First-principles data

F-terminated Si(100)-(2×1) (one F per dimer atom), surface Si atom (bonded to F and 3 Si, and to N of the adsorbate; 1.2 Å below the adsorbate-free surface's top heavy atom) beside intact adsorbed pyridine, coverage 0.85 per nm² | r2SCAN ΔSCF on r2SCAN+rVV10 geometries (remark: at best metastable, as a reacted form is lower) | core-level Si 2p3/2 binding energy (from the vacuum level of the adsorbate-free surface, calibrated to one measured line) 107.00 eV | core-level Si 2p3/2 binding-energy shift (relative to the substrate's own line) 1.46 eV | initial-state part of the Si 2p3/2 shift (relative to the substrate's own line) 1.11 eV | final-state (screening) part of the Si 2p3/2 shift (relative to the substrate's own line) 0.35 eV